Calculated properties

When an Rh atom inserted into amorphous HfSiO4 (charge +3, Fermi level at mid-gap, mean over cells' lowest sites) is calculated with HSE06 on r²SCAN geometries (remark: not checked against measurements; a learned potential made the glass), the insertion energy relative to an isolated Rh atom is -0.82 eV.
When Fe incorporated on the Si sublattice in zinc-blende SiGe (#216) (an ordered alloy, net spin 4 μB at charge 0 and 5 μB at charge -1) is calculated with DD-r²SCAN (remark: the spin is unsure; such values missed their lab check), the Franck–Condon relaxation energy in charge state 0 after a vertical transition from charge state -1 is 0.03 eV, the dimensionless Huang–Rhys coupling constant S for the defect relaxing in charge state 0 from its charge -1 geometry is 2.1, the effective vibrational quantum ħΩ at charge 0 along the generalized coordinate Q between charge states 0 and -1 is 16 meV, the Franck–Condon relaxation energy in charge state -1 after a vertical transition from charge state 0 is 0.04 eV, the dimensionless Huang–Rhys coupling constant S for the defect relaxing in charge state -1 from its charge 0 geometry is 2.5 and the effective vibrational quantum ħΩ at charge -1 along the generalized coordinate Q between charge states 0 and -1 is 18 meV.
We ran r²SCAN + Boltzmann transport with a constant mean free path on TiOsGe (titanium osmium germanide) (#46) (r2SCAN structure, axes c < a < b) (remark: not checked against measurements) and found that its three-axis average of the transverse orbital MR at a field-mean free path product of 100 T nm is 1.8 %, its three-axis average of the transverse orbital MR at a field-mean free path product of 1000 T nm is 56 %, its relative resistivity change from orbital motion in a longitudinal magnetic field, averaged over three axes at Bℓ = 100 T nm is 0.50 % and its relative resistivity change from orbital motion in a longitudinal magnetic field, averaged over three axes at Bℓ = 1000 T nm is 10 %.
When a C atom (in C6H10; bonded to 2 H and 2 C; one of 2 alike) of reacted 3-hexyne (turned into C7H13 (with CH3 from the slab, on Si)) on amorphous SiO2 with 4.1 Si-CH3 per nm² (coverage 0.69 per nm²) is calculated with r²SCAN on r²SCAN+rVV10 geometries (remark: one small patch, and a learned potential made the glass; other products may be lower), the ground-state QTAIM charge of C is 0.05 e, the C Bader charge (core-hole state, incl. hole charge) is -1.11 e, the extra electrons in the adsorbate's Bader volumes with the core hole relative to the ground state (overestimate of charge transfer) is 0.24 and the spread of the C 1s initial-state shifts across like atoms (highest minus lowest) is 0.19 eV.